DFT results

1. Sr2CuO2Cl (space group R-3m): DFT (r2SCAN) density 3.99 g/cc, E_hull (compound itself excluded from the hull) 0 meV/atom, atomisation energy per atom 4.78 eV/atom
2. VTeS (space group C2/m): r2SCAN+rVV10 density 5.37 g/cc, E_hull (compound itself excluded from the hull) 105 meV/atom, atomisation energy per atom 4.31 eV/atom, total density of states (TDOS) at E_F 0.40 per eV per atom
3. Nb5Pd4P4 (space group I4/m): DFT (PBEsol) density 8.82 g/cc, E_hull (compound itself excluded from the hull) -1 meV/atom, total density of states (TDOS) at E_F 0.45 per eV per atom
4. Co3Ga6Al18F (space group P1), non-spin-polarized: DFT (r2SCAN) density 4.15 g/cc, atomisation energy per atom 3.68 eV/atom, total density of states (TDOS) at E_F 0.289 per eV per atom